Relaxed structures from a DFT study of the gas-phase protolysis InF3 + CH3CH(CH3)OH → In(CH3CH(CH3)O)F2 + HF

They can include metastable forms and fragments. Learned potentials proposed many of the starting structures.

A free molecule (3 C, 2 F, 7 H, 1 In and 1 O atoms, singlet), relaxed in ωB97X-D3(BJ):
14
pbc="F F F"
In -2.057 0.78 -0.074
C 1.232 0.848 -0.29
H 0.707 1.383 0.524
H 2.255 0.646 0.064
H 1.293 1.506 -1.17
C 0.5 -0.443 -0.64
H 1.055 -0.966 -1.439
C 0.363 -1.374 0.559
H 1.348 -1.673 0.95
H -0.175 -0.868 1.383
H -0.19 -2.284 0.278
O -0.782 -0.161 -1.212
F -1.724 1.349 1.752
F -3.826 1.258 -0.683

The reactants' complex (3 C, 3 F, 8 H, 1 In and 1 O atoms, singlet), relaxed in ωB97X-D3(BJ):
16
pbc="F F F"
In -2.098 0.98 -0.025
F -3.374 -0.475 0.103
F -2.257 2.344 -1.41
F -1.23 1.517 1.64
C 1.678 0.514 0.129
H 2.083 1.16 -0.667
H 2.53 0.016 0.618
H 1.16 1.138 0.873
C 0.73 -0.53 -0.435
H 1.231 -1.139 -1.205
C 0.112 -1.43 0.617
H 0.892 -2.056 1.073
H -0.648 -2.09 0.173
H -0.348 -0.832 1.421
O -0.388 0.128 -1.12
H -0.073 0.757 -1.785
